Relaxed structures from a DFT study of Mg on C's site next to N on C's site in C (Fd-3m)

They can include metastable forms, forms that only their symmetry keeps from distorting, and reference structures, such as a clean host or a free molecule. Many lattices were held, and may come from another functional. Learned potentials proposed many of the starting structures, and made any amorphous part.

A supercell with the defect (94 C, 1 Mg and 1 N atoms, net moment 1 μB), relaxed in r2SCAN:
96
Lattice="-7.1196 3.5598 3.5598 -7.1196 -5.3397 1.7799 0 1.7799 8.8994" pbc="T T T"
C -4.001 -2.216 1.344
C -2.225 -0.44 1.339
C -4.893 -3.115 2.223
C -3.12 -1.323 2.23
C -1.334 0.45 2.23
C -4.905 0.453 2.233
C -7.557 -4.004 3.12
C -5.783 -2.226 3.11
C -7.568 -0.444 3.106
C -4.008 -0.443 3.117
C -5.789 1.335 3.115
C -2.224 1.337 3.116
C -10.242 -3.114 4.001
C -6.666 -3.108 4.006
C -8.481 -1.338 3.977
C -4.907 -1.344 4.003
C -3.122 0.441 4.006
C -6.671 0.467 3.981
C -8.452 2.231 4.011
C -4.897 2.218 3.998
C -11.123 -2.225 4.891
C -7.583 -2.204 4.872
C -2.243 -0.464 4.894
C -9.336 -0.441 4.899
C -5.809 -0.418 4.868
C -7.561 1.343 4.892
C -4.003 1.333 4.893
C -5.779 3.101 4.88
C -6.821 -1.171 5.632
C -8.456 -3.114 5.787
C -13.793 -1.337 5.786
C -10.23 -1.338 5.778
C -1.363 0.415 5.781
C -8.47 0.476 5.786
C -4.901 0.451 5.782
C -6.674 2.226 5.782
C -3.11 2.219 5.782
C -7.586 -4.03 6.696
C -9.338 -2.226 6.672
Mg -5.737 -2.241 6.661
C -11.114 -0.452 6.658
C -7.581 -0.417 6.651
C -3.986 -0.42 6.687
C -5.782 1.337 6.674
C -2.215 1.342 6.679
C -9.34 1.35 6.658
C -7.558 3.12 6.674
C -12.009 -1.369 7.531
C -10.204 0.441 7.531
C -8.446 -1.342 7.558
C -6.675 0.452 7.561
C -3.089 0.475 7.568
C -8.456 2.226 7.564
C -4.893 2.224 7.564
C -6.668 4.004 7.573
C -6.822 -3.269 7.725
C -4.722 -1.138 7.755
C -11.114 -2.24 8.447
C -12.871 -0.488 8.412
C -9.324 -0.455 8.444
C -11.09 1.294 8.41
C -7.582 -2.247 8.484
C -5.774 -0.411 8.486
C -7.561 1.336 8.452
C -4 1.346 8.463
C -5.783 3.11 8.453
N -11.85 0.267 9.169
C -10.203 -1.37 9.342
C -8.45 0.44 9.34
C -10.247 2.201 9.347
C -6.679 2.225 9.347
C -8.467 -3.109 9.375
C -6.674 -1.338 9.35
C -4.898 0.479 9.378
C -3.12 2.231 9.357
C -9.339 -2.24 10.25
C -5.782 -2.224 10.235
C -11.09 -0.49 10.194
C -7.56 -0.446 10.234
C -9.344 1.329 10.228
C -5.786 1.35 10.249
C -7.569 3.106 10.235
C -4.008 3.117 10.236
C -12.027 -1.337 11.116
C -8.455 -1.335 11.126
C -10.246 0.447 11.102
C -6.679 0.447 11.125
C -8.458 2.222 11.122
C -6.67 3.98 11.148
C -12.931 -0.473 12.041
C -9.361 -0.445 11.996
C -11.109 1.347 12.035
C -9.333 3.12 12.018
C -7.561 4.893 12.022
C -12.022 0.443 12.908
C -10.212 2.229 12.929

A supercell with the defect (94 C, 1 Mg and 1 N atoms, net moment 1 μB), relaxed in HSE06:
96
Lattice="-7.1196 3.5598 3.5598 -7.1196 -5.3397 1.7799 0 1.7799 8.8994" pbc="T T T"
C -4.001 -2.216 1.344
C -2.225 -0.44 1.339
C -4.893 -3.115 2.223
C -3.12 -1.323 2.23
C -1.334 0.449 2.229
C -4.905 0.453 2.233
C -7.557 -4.004 3.12
C -5.784 -2.226 3.11
C -7.568 -0.444 3.107
C -4.008 -0.444 3.117
C -5.789 1.335 3.115
C -2.224 1.337 3.116
C -10.242 -3.114 4.001
C -6.666 -3.107 4.006
C -8.481 -1.339 3.977
C -4.907 -1.344 4.003
C -3.122 0.441 4.006
C -6.671 0.467 3.981
C -8.452 2.231 4.01
C -4.897 2.218 3.998
C -11.123 -2.225 4.891
C -7.585 -2.203 4.871
C -2.244 -0.464 4.894
C -9.336 -0.442 4.899
C -5.809 -0.416 4.865
C -7.561 1.343 4.891
C -4.003 1.333 4.893
C -5.779 3.101 4.88
C -6.819 -1.172 5.634
C -8.455 -3.114 5.787
C -13.793 -1.337 5.786
C -10.23 -1.338 5.778
C -1.363 0.415 5.78
C -8.469 0.475 5.786
C -4.902 0.451 5.781
C -6.674 2.226 5.782
C -3.109 2.219 5.781
C -7.588 -4.031 6.696
C -9.338 -2.227 6.672
Mg -5.729 -2.239 6.664
C -11.114 -0.452 6.659
C -7.583 -0.415 6.651
C -3.985 -0.418 6.684
C -5.782 1.337 6.674
C -2.214 1.342 6.678
C -9.34 1.351 6.658
C -7.558 3.12 6.674
C -12.009 -1.369 7.531
C -10.203 0.441 7.53
C -8.445 -1.342 7.558
C -6.676 0.453 7.56
C -3.088 0.475 7.568
C -8.456 2.226 7.564
C -4.893 2.224 7.564
C -6.668 4.005 7.573
C -6.821 -3.268 7.725
C -4.713 -1.129 7.765
C -11.114 -2.24 8.447
C -12.869 -0.486 8.414
C -9.325 -0.455 8.444
C -11.091 1.292 8.41
C -7.584 -2.247 8.486
C -5.778 -0.41 8.487
C -7.561 1.336 8.452
C -4 1.346 8.462
C -5.784 3.11 8.453
N -11.846 0.264 9.166
C -10.203 -1.37 9.341
C -8.451 0.44 9.339
C -10.247 2.2 9.346
C -6.679 2.225 9.347
C -8.467 -3.11 9.375
C -6.675 -1.339 9.35
C -4.897 0.479 9.378
C -3.12 2.23 9.357
C -9.34 -2.24 10.25
C -5.782 -2.225 10.235
C -11.091 -0.49 10.191
C -7.561 -0.446 10.235
C -9.344 1.329 10.228
C -5.787 1.35 10.249
C -7.569 3.107 10.235
C -4.008 3.117 10.236
C -12.027 -1.337 11.116
C -8.455 -1.335 11.126
C -10.247 0.446 11.101
C -6.679 0.447 11.125
C -8.458 2.222 11.121
C -6.67 3.98 11.148
C -12.932 -0.475 12.043
C -9.362 -0.445 11.996
C -11.107 1.344 12.037
C -9.333 3.12 12.018
C -7.561 4.893 12.022
C -12.023 0.441 12.909
C -10.212 2.229 12.93

A supercell with the defect (94 C, 1 Mg and 1 N atoms, net moment 1 μB), relaxed in PBEsol:
96
Lattice="-7.1196 3.5598 3.5598 -7.1196 -5.3397 1.7799 0 1.7799 8.8994" pbc="T T T"
C -4.001 -2.216 1.343
C -2.225 -0.44 1.339
C -4.892 -3.115 2.223
C -3.12 -1.322 2.23
C -1.333 0.449 2.229
C -4.905 0.454 2.234
C -7.557 -4.005 3.12
C -5.782 -2.226 3.11
C -7.568 -0.444 3.106
C -4.007 -0.443 3.117
C -5.786 1.336 3.116
C -2.224 1.337 3.116
C -10.241 -3.114 4.001
C -6.665 -3.108 4.005
C -8.483 -1.337 3.975
C -4.905 -1.344 4.004
C -3.122 0.441 4.006
C -6.671 0.468 3.981
C -8.452 2.231 4.01
C -4.895 2.218 3.998
C -11.122 -2.225 4.891
C -7.585 -2.206 4.869
C -2.244 -0.465 4.894
C -9.335 -0.44 4.9
C -5.804 -0.417 4.867
C -7.561 1.343 4.892
C -4.002 1.333 4.894
C -5.778 3.1 4.88
C -6.832 -1.16 5.62
C -8.456 -3.114 5.786
C -13.792 -1.337 5.786
C -10.229 -1.338 5.778
C -1.364 0.413 5.782
C -8.47 0.477 5.785
C -4.898 0.451 5.783
C -6.673 2.226 5.783
C -3.108 2.219 5.782
C -7.587 -4.033 6.693
C -9.337 -2.226 6.673
Mg -5.761 -2.245 6.657
C -11.113 -0.452 6.659
C -7.581 -0.415 6.654
C -3.984 -0.42 6.689
C -5.781 1.336 6.674
C -2.214 1.343 6.679
C -9.34 1.352 6.659
C -7.557 3.119 6.674
C -12.008 -1.37 7.53
C -10.203 0.441 7.531
C -8.445 -1.341 7.559
C -6.673 0.452 7.563
C -3.089 0.474 7.567
C -8.456 2.226 7.565
C -4.892 2.223 7.565
C -6.667 4.004 7.572
C -6.833 -3.281 7.737
C -4.729 -1.147 7.747
C -11.113 -2.24 8.447
C -12.869 -0.488 8.412
C -9.324 -0.454 8.445
C -11.091 1.293 8.412
C -7.582 -2.244 8.486
C -5.771 -0.41 8.487
C -7.56 1.336 8.452
C -4 1.345 8.463
C -5.783 3.11 8.454
N -11.85 0.266 9.168
C -10.202 -1.369 9.341
C -8.45 0.44 9.34
C -10.249 2.202 9.348
C -6.678 2.225 9.348
C -8.467 -3.11 9.376
C -6.672 -1.336 9.35
C -4.898 0.48 9.379
C -3.12 2.23 9.358
C -5.781 -2.224 10.235
C -11.091 -0.488 10.193
C -7.56 -0.446 10.234
C -9.344 1.329 10.229
C -5.785 1.351 10.25
C -7.568 3.106 10.235
C -4.007 3.118 10.237
C -9.339 -2.239 10.251
C -12.025 -1.336 11.116
C -8.454 -1.334 11.127
C -10.248 0.448 11.102
C -6.678 0.448 11.125
C -8.458 2.222 11.122
C -6.671 3.98 11.149
C -12.926 -0.473 12.042
C -9.362 -0.445 11.995
C -11.107 1.349 12.035
C -9.334 3.12 12.018
C -7.56 4.893 12.022
C -12.02 0.444 12.908
C -10.213 2.228 12.929

A supercell with the defect (94 C, 1 Mg and 1 N atoms, net moment 1 μB), relaxed in RPBE:
96
Lattice="-7.1196 3.5598 3.5598 -7.1196 -5.3397 1.7799 0 1.7799 8.8994" pbc="T T T"
C -4.001 -2.216 1.343
C -2.225 -0.44 1.339
C -4.893 -3.115 2.223
C -3.12 -1.322 2.23
C -1.334 0.449 2.229
C -4.904 0.454 2.234
C -7.557 -4.005 3.119
C -5.783 -2.226 3.11
C -7.568 -0.444 3.106
C -4.007 -0.443 3.117
C -5.787 1.336 3.116
C -2.224 1.337 3.116
C -10.241 -3.114 4.001
C -6.666 -3.108 4.006
C -8.482 -1.337 3.976
C -4.905 -1.344 4.004
C -3.122 0.441 4.006
C -6.671 0.468 3.981
C -8.452 2.231 4.01
C -4.895 2.218 3.998
C -11.122 -2.225 4.891
C -7.584 -2.206 4.87
C -2.243 -0.465 4.894
C -9.335 -0.441 4.9
C -5.804 -0.418 4.867
C -7.561 1.343 4.892
C -4.002 1.333 4.894
C -5.778 3.1 4.88
C -6.83 -1.162 5.622
C -8.455 -3.114 5.787
C -13.792 -1.337 5.786
C -10.229 -1.338 5.778
C -1.363 0.414 5.781
C -8.47 0.477 5.786
C -4.899 0.45 5.783
C -6.673 2.226 5.783
C -3.108 2.219 5.782
C -7.587 -4.032 6.693
C -9.337 -2.226 6.672
Mg -5.758 -2.243 6.659
C -11.114 -0.452 6.659
C -7.581 -0.415 6.654
C -3.984 -0.42 6.688
C -5.781 1.336 6.674
C -2.214 1.343 6.679
C -9.34 1.351 6.659
C -7.557 3.119 6.674
C -12.008 -1.37 7.531
C -10.203 0.441 7.531
C -8.445 -1.342 7.558
C -6.673 0.452 7.562
C -3.089 0.474 7.567
C -8.456 2.226 7.565
C -4.892 2.223 7.564
C -6.667 4.004 7.572
C -6.83 -3.278 7.735
C -4.728 -1.146 7.748
C -11.113 -2.24 8.447
C -12.871 -0.489 8.412
C -9.324 -0.454 8.445
C -11.09 1.295 8.411
C -7.582 -2.244 8.486
C -5.772 -0.411 8.487
C -7.56 1.336 8.452
C -4 1.345 8.463
C -5.783 3.11 8.453
N -11.851 0.268 9.169
C -10.202 -1.369 9.341
C -6.673 -1.337 9.35
C -8.45 0.44 9.34
C -10.248 2.202 9.348
C -6.679 2.225 9.347
C -8.467 -3.11 9.376
C -4.898 0.48 9.378
C -3.12 2.23 9.357
C -5.781 -2.224 10.235
C -11.09 -0.489 10.195
C -7.56 -0.446 10.234
C -9.344 1.329 10.229
C -5.785 1.351 10.25
C -7.568 3.106 10.235
C -4.007 3.118 10.237
C -9.339 -2.24 10.251
C -12.025 -1.336 11.116
C -8.455 -1.335 11.127
C -10.247 0.448 11.103
C -6.678 0.448 11.125
C -8.458 2.222 11.122
C -6.671 3.98 11.148
C -12.927 -0.473 12.042
C -9.362 -0.445 11.996
C -11.107 1.348 12.035
C -9.334 3.12 12.018
C -7.56 4.893 12.022
C -12.02 0.444 12.908
C -10.213 2.228 12.929
